Calculated properties

| crystal | symmetry | case | method | remark | result |
|---|---|---|---|---|---|
| InGaZnO4 | P2/m | Al on Ga's site next to a vacancy of O, Ga and Zn ordered in rows, charge +2, C1 symmetry | r²SCAN | the structure may be metastable in r2SCAN | average distance between the defect Al atom and 3 neighboring O atoms 1.753 Å; total magnetic moment (spin contribution) 0 Bohr magnetons |
| reaction Al(CH3CH(CH2)CH3)2(N(CH3)2)* → Al(CH3CH(CH2)CH3)(N(CH3)2)* + CH3CH(CH2)CH3* on Al/Sc-terminated Al3Sc(111) | - | - | RPBE//rev-vdW-DF2 | this method puts whole depositions too far uphill | reaction energy relative to isolated adsorbed species, without coadsorbate interactions -0.29 eV |
| amorphous InGaZnO_x (In/Ga/Zn molar ratio 1/3/2) | - | O atom (bonded to 2 In and 1 Zn; 2.97 Å from the defect) at an O vacancy (charge 0; the missing O was bonded to 2 Ga and 1 Zn; nearest metals Ga at 1.5 Å, Ga at 1.8 Å, Zn at 2.7 Å, Ga at 3.4 Å and Zn at 3.5 Å) | r²SCAN | not checked against measurements; a learned potential made the glass; with the core hole its sign may differ | initial-state contribution to the O 1s binding energy shift from the average over O atoms in the defect-free film -0.39 eV; initial-state ΔBE(O 1s) vs. the same atom without the defect 0.37 eV |
| H atom transfer from adsorbed CH3NH2 to the Si-terminated TaSi2(10-12) surface, leaving CH2NH2* | - | - | RPBE//rev-vdW-DF2 | not checked against measurements | reaction energy relative to isolated adsorbed species, without coadsorbate interactions 0.00 eV |
| a parallel bilayer of BN in Ab Bc stacking | - | under a vertical pressure of 8 GPa, sites lettered from the bottom, anions in capitals | HSE06-D3(BJ) on r2SCAN+rVV10 geometries | not checked against measurements | electrostatic potential step Δφ across the slab (vacuum above minus below) 285.7 mV |
| HfO2:In (Pca2₁, 18.8% cation-site substitution, 4.69% of O sites vacant for charge balance) | - | no applied stress, one SQS realization with cell contents Hf26In6O61 | HSE | not checked against measurements; the polar phase is strongly distorted | lattice constant a 5.217 Å; cell length b 5.073 Å; c lattice parameter 5.103 Å |
| gas-phase reaction CoI2 + SiH4 → CoHI + SiH3I | - | - | CCSD(T)//PBE0-D3(BJ) | not checked against measurements; the saddle lies below the separated products; spin-orbit coupling is treated only roughly; oxidative addition wasn't searched | one-step activation enthalpy at 298 K relative to the separated reactants 79.4 kJ mol⁻¹ |
| one Ga atom on free-standing monolayer 1H-NbS2 with one S vacancy in the upper face | - | where it lands from above, in a periodic sheet of 47 atoms | rev-vdW-DF2 | - | electron work function at the surface on the atom's side 5.61 eV |
| amorphous MoO3 with 4.1 OH/nm² (model of the native oxide on Mo) | - | reaction Hf(NO3)4 → Hf(NO3)3* + NO3*, 10 Pa gas pressure, 1.46 nm² cell | transition-state theory on rev-vdW-DF2//r2SCAN+rVV10 | this method missed its lab check on sticking probabilities; a higher saddle may lie on the way; an unconfirmed saddle; an upper limit; one patch of a glass that a learned potential made; other bonds change too; the product can fall back, so it assumes a further step that takes 1 s; with estimated vibrations | log10 of the net rate per site in s⁻¹ at 150 °C, for this reaction in the absence of competing ones -18.4; log10 of the net rate per site in s⁻¹ at 250 °C, for this reaction in the absence of competing ones -17.8; log10 of the net rate per site in s⁻¹ at 350 °C, for this reaction in the absence of competing ones -17.3; log10 of the net rate per site in s⁻¹ at 450 °C, for this reaction in the absence of competing ones -16.9 |
| wurtzite GaN | P63mc | As on N's site next to interstitial Ga, charge +1, atom: As with 5 Ga at 2.30 to 2.43 Å, part of the defect | PBEsol ΔSCF on r2SCAN geometries | such values missed their lab check | ΔE_B(As 3d) relative to As_Ga (q = +2) -3.85 eV |
| clean (110) surface of tungsten | - | reaction HfCp(NMe2)3 → Hf(C5H5)(NMe2)2* + NMe2* (HfCp(NMe2)3 = (cyclopentadienyl)tris(dimethylamido)hafnium) at a full inhibitor layer of pyrrole (bound by pyrrole → C4H4N* + ½ H2; 4.7 per nm²), less one molecule per cell,, 10 Pa gas pressure, 1.48 nm² cell | transition-state theory on rev-vdW-DF2//r2SCAN+rVV10 | not checked against measurements; from a constrained structure, not a true saddle; the final products' energy is unknown; the inhibitors move aside, over an unknown barrier; with estimated vibrations | log10 of the net rate per site in s⁻¹ at 150 °C, for this reaction in the absence of competing ones -27.0; log10 of the net rate per site in s⁻¹ at 250 °C, for this reaction in the absence of competing ones -23.2; log10 of the net rate per site in s⁻¹ at 350 °C, for this reaction in the absence of competing ones -20.6 |
| monoclinic ZrO2 | P21/c | interstitial F next to interstitial H, charge -1, spin 1/2, about C1 symmetry, nucleus: H with 1 O at 0.97 Å and 1 Zr at 2.43 Å, part of the defect, 2.43 Å from the atom with the most spin | HSE | this charge is never the stable one | eigenvalue of A(¹H) closest to zero 7.11 MHz; intermediate-magnitude principal value of the ¹H hyperfine tensor 8.44 MHz; ¹H principal hyperfine coupling constant (largest in magnitude) 14.8 MHz |